Computed values

formula  symmetry  case  theory  calculated band gap [eV]
Zr2InN  P63/mmc  -0.75% uniaxial strain along [0001]  HSE06  0.0